Computed values

- TiZn₂Sr₂N₄ (P3̄m1): r2SCAN ΔHf -0.68 eV per atom
- GaGe₃N₅ (C2/m): r2SCAN ΔHf -0.19 eV per atom
- BaTe3 (P-421m): r2SCAN ΔHf -1.07 eV per atom
- ZnAu₆Mn (C2/m): r2SCAN ΔHf -0.18 eV per atom
- Ti₅O₈ (P1): r2SCAN+U ΔHf -3.11 eV per atom
- LiV(PO4)F (P-1): r2SCAN+U ΔHf -2.74 eV per atom
- VHfMgN₃ (P2₁/m): r2SCAN ΔHf -1.51 eV per atom
- Bi₄Ag₂PdLa₂ (P4/nmm): r2SCAN+rVV10 ΔHf -0.67 eV per atom
- Tl₄SiO₄ (P2₁3): r2SCAN ΔHf -1.51 eV per atom
- Ce2Cl5F2 (Cmmm): r2SCAN+U ΔHf -2.90 eV per atom
- Cu2Hf2O5 (P-1): r2SCAN ΔHf -2.61 eV per atom
- WIrO₅ (P2₁): r2SCAN+rVV10 ΔHf -1.69 eV per atom